Relaxed structures from a DFT study of S on Si's site next to S on Si's site in Si (Fd-3m)

They can include metastable forms and reference structures, such as a clean host or a free molecule. Learned potentials proposed many of the starting structures, and made any amorphous part.

A periodic cell (S2Si214), relaxed in HSE06:
216
Lattice="16.3327 0 0 0 0 16.3327 0 -16.3327 0" pbc="T T T"
Si 0.75 -15.583 0.646
Si 6.129 -15.652 0.678
Si 11.595 -15.688 0.671
Si 3.424 -12.908 0.679
Si 8.859 -12.942 0.68
Si 14.292 -12.925 0.68
Si 0.681 -10.204 0.678
Si 6.129 -10.204 0.683
Si 11.569 -10.213 0.682
Si 3.391 -7.474 0.68
Si 8.833 -7.5 0.687
Si 14.288 -7.49 0.684
Si 6.12 -4.764 0.682
Si 11.521 -4.812 0.712
Si 0.645 -4.738 0.671
Si 3.408 -2.041 0.68
Si 8.843 -2.045 0.684
S 14.059 -2.274 0.913
Si 4.762 -14.295 2.034
Si 10.228 -14.316 2.036
Si 15.643 -14.317 2.006
Si 2.038 -11.571 2.034
Si 7.489 -11.578 2.036
Si 12.929 -11.571 2.042
Si 10.201 -8.86 2.043
Si 15.65 -8.851 2.041
Si 4.755 -8.844 2.036
Si 2.017 -6.104 2.036
Si 7.473 -6.132 2.043
Si 4.762 -3.404 2.042
Si 2.016 -0.69 2.006
Si 7.482 -0.683 2.041
Si 12.916 -6.149 2.055
Si 15.617 -3.472 2.111
Si 10.184 -3.417 2.055
Si 12.861 -0.715 2.111
Si 3.383 -15.657 3.378
Si 8.849 -15.659 3.399
Si 14.301 -15.687 3.377
Si 0.676 -12.95 3.378
Si 6.124 -12.936 3.398
Si 11.574 -12.943 3.397
Si 3.397 -10.209 3.398
Si 8.843 -10.219 3.405
Si 14.29 -10.213 3.402
Si 0.674 -7.484 3.399
Si 6.114 -7.49 3.405
Si 11.557 -7.505 3.415
Si 3.389 -4.759 3.397
Si 8.828 -4.776 3.415
Si 0.646 -2.032 3.377
Si 6.12 -2.043 3.402
Si 14.259 -4.813 3.451
Si 11.52 -2.074 3.451
Si 2.037 -14.296 4.75
Si 12.935 -14.315 4.743
Si 2.017 -3.398 4.743
Si 7.487 -14.295 4.758
Si 4.763 -11.569 4.756
Si 10.21 -11.58 4.762
Si 15.652 -11.581 4.752
Si 7.482 -8.851 4.763
Si 12.928 -8.86 4.77
Si 2.038 -8.846 4.758
Si 4.752 -6.123 4.762
Si 10.202 -6.131 4.77
Si 15.651 -6.147 4.785
Si 7.473 -3.405 4.77
Si 12.916 -3.417 4.788
Si 4.752 -0.68 4.752
Si 10.186 -0.681 4.785
Si 15.652 -0.681 4.768
Si 0.682 -15.651 6.123
Si 6.122 -15.657 6.116
Si 11.572 -15.659 6.123
Si 3.401 -12.932 6.113
Si 8.847 -12.937 6.124
Si 14.291 -12.941 6.113
Si 0.676 -10.211 6.116
Si 6.122 -10.211 6.123
Si 11.566 -10.219 6.128
Si 3.396 -7.485 6.124
Si 8.841 -7.491 6.13
Si 14.284 -7.5 6.138
Si 0.674 -4.76 6.123
Si 6.114 -4.767 6.128
Si 11.556 -4.776 6.144
Si 3.391 -2.041 6.113
Si 8.833 -2.049 6.138
Si 14.288 -2.045 6.128
Si 4.768 -14.288 7.474
Si 10.213 -14.295 7.484
Si 15.654 -14.291 7.481
Si 2.045 -11.565 7.474
Si 7.489 -11.57 7.483
Si 12.935 -11.578 7.482
Si 10.209 -8.851 7.489
Si 15.655 -8.851 7.489
Si 4.763 -8.844 7.483
Si 2.038 -6.119 7.484
Si 7.482 -6.124 7.489
Si 12.928 -6.132 7.498
Si 4.755 -3.398 7.482
Si 10.201 -3.405 7.499
Si 15.65 -3.403 7.489
Si 2.042 -0.679 7.481
Si 7.482 -0.678 7.489
Si 12.93 -0.683 7.489
Si 3.41 -15.65 8.833
Si 8.856 -15.657 8.85
Si 14.294 -15.652 8.843
Si 0.683 -12.923 8.833
Si 6.129 -12.931 8.843
Si 11.573 -12.935 8.847
Si 3.402 -10.204 8.843
Si 8.848 -10.211 8.849
Si 14.289 -10.204 8.843
Si 0.676 -7.477 8.85
Si 6.122 -7.485 8.849
Si 3.397 -4.76 8.848
Si 0.681 -2.039 8.843
Si 6.129 -2.044 8.843
Si 11.566 -7.49 8.858
Si 8.843 -4.767 8.858
Si 14.289 -4.764 8.851
Si 11.569 -2.043 8.851
Si 2.054 -14.279 10.188
Si 7.497 -14.288 10.204
Si 12.937 -14.294 10.209
Si 4.77 -11.563 10.202
Si 10.215 -11.569 10.208
Si 15.66 -11.555 10.193
Si 2.045 -8.836 10.204
Si 7.489 -8.844 10.208
Si 12.935 -8.844 10.216
Si 4.763 -6.118 10.208
Si 10.21 -6.123 10.219
Si 15.652 -6.113 10.219
Si 2.038 -3.396 10.209
Si 7.489 -3.398 10.216
Si 12.929 -3.404 10.209
Si 4.778 -0.673 10.193
Si 10.219 -0.681 10.219
Si 15.656 -0.677 10.204
Si 0.695 -15.638 11.544
Si 14.292 -12.908 11.546
Si 3.425 -2.041 11.547
Si 6.138 -15.65 11.561
Si 11.593 -15.657 11.588
Si 3.409 -12.924 11.562
Si 8.859 -12.932 11.57
Si 0.683 -10.195 11.562
Si 6.129 -10.204 11.569
Si 11.573 -10.209 11.574
Si 3.401 -7.474 11.57
Si 8.847 -7.485 11.575
Si 14.291 -7.474 11.58
Si 6.124 -4.76 11.574
Si 11.574 -4.759 11.582
Si 0.676 -4.74 11.588
Si 8.859 -2.042 11.58
Si 14.292 -2.041 11.563
Si 4.783 -14.279 12.917
Si 10.221 -14.296 12.934
Si 15.685 -14.242 12.881
Si 7.497 -11.565 12.927
Si 12.937 -11.571 12.933
Si 2.054 -11.55 12.917
Si 4.768 -8.836 12.927
Si 10.214 -8.846 12.933
Si 15.654 -8.842 12.929
Si 2.037 -6.111 12.934
Si 7.487 -6.119 12.933
Si 4.762 -3.396 12.933
Si 7.491 -0.679 12.93
Si 2.091 -0.648 12.881
Si 12.935 -6.105 12.954
Si 10.228 -3.398 12.954
Si 15.643 -3.368 12.955
Si 12.965 -0.69 12.955
Si 14.326 -15.582 14.22
Si 0.75 -2.007 14.22
Si 8.849 -15.651 14.29
Si 3.427 -15.638 14.276
Si 11.594 -12.95 14.296
Si 0.695 -12.906 14.276
Si 6.138 -12.923 14.289
Si 3.41 -10.195 14.289
Si 8.856 -10.211 14.295
Si 14.294 -10.204 14.291
Si 0.682 -7.484 14.29
Si 6.122 -7.477 14.295
Si 11.572 -7.484 14.298
Si 8.849 -4.76 14.298
Si 3.382 -4.739 14.296
Si 14.3 -4.738 14.326
Si 6.129 -2.039 14.291
Si 11.595 -2.032 14.326
S 15.884 -0.448 15.419
Si 7.491 -14.291 15.65
Si 2.09 -14.243 15.619
Si 4.778 -11.555 15.644
Si 15.656 -11.565 15.648
Si 7.482 -8.851 15.649
Si 2.042 -8.842 15.65
Si 4.768 -0.677 15.648
Si 12.966 -14.317 15.661
Si 10.22 -11.581 15.652
Si 12.93 -8.851 15.654
Si 4.752 -6.113 15.652
Si 10.186 -6.146 15.653
Si 15.652 -6.13 15.652
Si 12.861 -3.472 15.686
Si 2.016 -3.367 15.661
Si 7.482 -3.403 15.654
Si 10.203 -0.681 15.652
